DFT results

the gas-phase dissociative electron attachment e⁻ + GaMeBr → GaMe + Br⁻ was studied in PBE0-D3(BJ)//ωB97X-D3(BJ) (remark: not checked against measurements), where its thermodynamic energy threshold E<sub>thr</sub> at 0 K equals -0.77 eV. Within PBE0-D3(BJ)//ωB97X-D3(BJ), the process e⁻ + WO<sub>2</sub>(OH)<sub>2</sub> → WO<sub>2</sub>(OH) + OH⁻ (dissociative attachment, gas phase) (remark: not checked against measurements) is found to have a thermodynamic energy threshold E<sub>thr</sub> at 0 K of 3.47 eV. the gas-phase dissociative ionization e⁻ + AlMe(iBu) → Al(iBu)⁺ + CH3 + 2 e⁻ was studied in B2GP-PLYP-D3(BJ)//ωB97X-D3(BJ) (remark: not checked against measurements), where its thermodynamic energy threshold E<sub>thr</sub> at 0 K equals 9.04 eV. the gas-phase ion-pair formation e⁻ + GeMe(SiH3) → Ge(SiH3)⁺ + CH3⁻ + e⁻ was studied in PBE0-D3(BJ)//ωB97X-D3(BJ) (remark: not checked against measurements), where its thermodynamic energy threshold E<sub>thr</sub> at 0 K equals 10.24 eV.